Computed values

r2SCAN (CP2K, on a learned potential's structure) predicts that the second configuration of the Cu Σ19(331) GB with interstitial O at site 1 has a specific resistance of 0.56 fΩ m².

LDA (SIESTA, unrelaxed, basis: double-ζ polarised) predicts that a Σ5 (210) coincidence site lattice (CSL) boundary in Co has a specific resistance of 0.5254 fΩ m².

r2SCAN (CP2K, on a learned potential's structure) predicts that a (11-21) grain boundary in Ru with S for its roomy atom and S for its tight atom has a specific resistance of 1.005 fΩ m².

LDA (SIESTA, unrelaxed, basis: double-ζ polarised) gives the Ru (10-12) grain boundary a specific resistance of 0.5236 fΩ m².